Calculated properties

We ran r2SCAN meta-GGA on tetragonal Ag₃La₄Sn [I4/mmm, No. 139] and found that its field gradient Vzz (La) is 3.29 ×10²¹ V/m², its field gradient's asymmetry (La) is 0.32, its quadrupole coupling size (La) is 16.4 MHz, its highest NQR line (La) is 3.47 MHz, its field gradient Vzz (Sn) is -1.95 ×10²¹ V/m² and its field gradient's asymmetry (Sn) is 0.00. When SrCmIO6 [P-31c] is calculated with r2SCAN meta-GGA, the field gradient Vzz (Sr) is 1.98 ×10²¹ V/m², the field gradient's asymmetry (Sr) is 0.00, the quadrupole coupling size (Sr) is 14.6 MHz, the highest NQR line (Sr) is 2.43 MHz, the field gradient Vzz (I) is 0.83 ×10²¹ V/m² and the field gradient's asymmetry (I) is 0.03. When monoclinic Cl₈Rb₂Zr [C2/m, No. 12] is calculated with r2SCAN+rVV10, the field gradient Vzz (Rb) is -3.82 ×10²¹ V/m², the field gradient's asymmetry (Rb) is 0.57, the quadrupole coupling size (Rb) is 12.3 MHz, the highest NQR line (Rb) is 6.49 MHz, the field gradient Vzz (Zr) is 2.00 ×10²¹ V/m² and the field gradient's asymmetry (Zr) is 0.34. We ran r2SCAN meta-GGA on tetragonal AgBO₄Zn₂ [I4̄2m, No. 121] and found that its field gradient Vzz (B) is -0.112 ×10²¹ V/m², its field gradient's asymmetry (B) is 0.00, its quadrupole coupling size (B) is 0.110 MHz, its highest NQR line (B) is 0.055 MHz, its field gradient Vzz (O) is -5.72 ×10²¹ V/m² and its field gradient's asymmetry (O) is 0.89. We ran r2SCAN meta-GGA on orthorhombic Hf₄MnRu₃ [Pmmm, No. 47] and found that its field gradient Vzz (Mn) is -1.81 ×10²¹ V/m², its field gradient's asymmetry (Mn) is 0.28, its quadrupole coupling size (Mn) is 14.5 MHz and its highest NQR line (Mn) is 4.28 MHz. When tetragonal Al₂BePo₄ [I4̄, No. 82] is calculated with r2SCAN+rVV10, the field gradient Vzz (Be) is 0.00 ×10²¹ V/m², the field gradient Vzz (Po) is -50.9 ×10²¹ V/m² and the field gradient's asymmetry (Po) is 0.36. We ran r2SCAN meta-GGA on BaPdIrO6 [P312] and found that its field gradient Vzz (Ba) is -14.1 ×10²¹ V/m², its field gradient's asymmetry (Ba) is 0.00, its quadrupole coupling size (Ba) is 80.5 MHz, its highest NQR line (Ba) is 40.2 MHz, its field gradient Vzz (O) is -8.34 ×10²¹ V/m² and its field gradient's asymmetry (O) is 0.81. When tetragonal In₄PtRh₃ [I4/mmm, No. 139] is calculated with r2SCAN meta-GGA, the field gradient Vzz (In) is -2.09 ×10²¹ V/m², the field gradient's asymmetry (In) is 0.56, the quadrupole coupling size (In) is 39.1 MHz and the highest NQR line (In) is 6.35 MHz. When orthorhombic AlW₃ [Cmcm, No. 63] is calculated with r2SCAN meta-GGA, the field gradient Vzz (Al) is -1.55 ×10²¹ V/m², the field gradient's asymmetry (Al) is 0.88, the quadrupole coupling size (Al) is 5.48 MHz and the highest NQR line (Al) is 1.48 MHz. We ran r2SCAN meta-GGA on Sr5(PO4)3(OH) [P63] and found that its field gradient Vzz (H) is 4.57 ×10²¹ V/m², its field gradient's asymmetry (H) is 0.00, its quadrupole coupling size (H) is 0.316 MHz, its highest NQR line (H) is 0.237 MHz, its field gradient Vzz (P) is -0.31 ×10²¹ V/m² and its field gradient's asymmetry (P) is 0.99. We ran r2SCAN+rVV10 on trigonal CdSeTeZn [P3m1, No. 156] and found that its field gradient Vzz (Te) is 16.0 ×10²¹ V/m², its field gradient's asymmetry (Te) is 0.00, its field gradient Vzz (Se) is -4.49 ×10²¹ V/m² and its field gradient's asymmetry (Se) is 0.00. We ran r2SCAN meta-GGA on Cr5Rh6As [Immm] and found that its field gradient Vzz (As) is 1.86 ×10²¹ V/m², its field gradient's asymmetry (As) is 0.92, its quadrupole coupling size (As) is 14.0 MHz and its highest NQR line (As) is 7.90 MHz. We ran r2SCAN meta-GGA on Y2AgGa [Amm2] and found that its field gradient Vzz (Ag) is 10.7 ×10²¹ V/m², its field gradient's asymmetry (Ag) is 0.04, its field gradient Vzz (Ga) is 6.68 ×10²¹ V/m², its field gradient's asymmetry (Ga) is 0.08, its quadrupole coupling size (Ga) is 27.6 MHz and its highest NQR line (Ga) is 13.8 MHz. We ran r2SCAN meta-GGA on RhGaAl [I4mm] and found that its field gradient Vzz (Rh) is -4.42 ×10²¹ V/m², its field gradient's asymmetry (Rh) is 0.00, its field gradient Vzz (Ga) is -4.75 ×10²¹ V/m², its field gradient's asymmetry (Ga) is 0.00, its quadrupole coupling size (Ga) is 19.6 MHz and its highest NQR line (Ga) is 9.82 MHz. When AgVS2 [P-6m2] is calculated with r2SCAN meta-GGA, the field gradient Vzz (S) is 3.31 ×10²¹ V/m², the field gradient's asymmetry (S) is 0.13, the quadrupole coupling size (S) is 5.56 MHz and the highest NQR line (S) is 2.79 MHz. We ran r2SCAN meta-GGA on triclinic S₁₀Ti₅V [P1̄, No. 2] and found that its field gradient Vzz (V) is -0.63 ×10²¹ V/m², its field gradient's asymmetry (V) is 0.29, its quadrupole coupling size (V) is 0.787 MHz and its highest NQR line (V) is 0.167 MHz. When Ra2AgScO4 [P4/mmm] is calculated with r2SCAN meta-GGA, the field gradient Vzz (Ag) is -25.8 ×10²¹ V/m², the field gradient's asymmetry (Ag) is 0.00, the field gradient Vzz (Ra) is 35.3 ×10²¹ V/m², the field gradient's asymmetry (Ra) is 0.00, the field gradient Vzz (Sc) is 5.17 ×10²¹ V/m² and the field gradient's asymmetry (Sc) is 0.00. We ran r2SCAN meta-GGA on orthorhombic AuCeZn [Pnma, No. 62] and found that its field gradient Vzz (Zn) is 6.84 ×10²¹ V/m², its field gradient's asymmetry (Zn) is 0.02, its quadrupole coupling size (Zn) is 20.2 MHz and its highest NQR line (Zn) is 6.06 MHz. We ran r2SCAN+rVV10 on monoclinic BF₄NO₂ [P2₁/c, No. 14] and found that its field gradient Vzz (B) is 0.022 ×10²¹ V/m², its field gradient's asymmetry (B) is 0.95, its quadrupole coupling size (B) is 0.022 MHz, its highest NQR line (B) is 0.012 MHz, its field gradient Vzz (N) is -0.48 ×10²¹ V/m² and its field gradient's asymmetry (N) is 0.36. We ran r2SCAN+U on trigonal F₆GaInV [P312, No. 149] and found that its field gradient Vzz (F) is 7.65 ×10²¹ V/m² and its field gradient's asymmetry (F) is 0.83. When tetragonal InLa₂OY [P4/mmm, No. 123] is calculated with r2SCAN+rVV10, the field gradient Vzz (La) is -6.18 ×10²¹ V/m², the field gradient's asymmetry (La) is 0.25, the quadrupole coupling size (La) is 30.8 MHz, the highest NQR line (La) is 6.55 MHz, the field gradient Vzz (Y) is -8.74 ×10²¹ V/m² and the field gradient's asymmetry (Y) is 0.00. We ran r2SCAN+U on Sr10CuFe4O20 [I4/m] and found that its field gradient Vzz (Cu) is 1.76 ×10²¹ V/m², its field gradient's asymmetry (Cu) is 0.00, its quadrupole coupling size (Cu) is 9.36 MHz, its highest NQR line (Cu) is 4.68 MHz, its field gradient Vzz (Fe) is 1.96 ×10²¹ V/m² and its field gradient's asymmetry (Fe) is 0.46. When FeIn2TeO8 [Cmmm] is calculated with r2SCAN+U, the field gradient Vzz (Te) is 3.59 ×10²¹ V/m² and the field gradient's asymmetry (Te) is 0.60. We ran r2SCAN meta-GGA on Li4RaP2 [R-3m] and found that its field gradient Vzz (Ra) is -23.1 ×10²¹ V/m², its field gradient's asymmetry (Ra) is 0.00, its field gradient Vzz (P) is 0.80 ×10²¹ V/m² and its field gradient's asymmetry (P) is 0.00.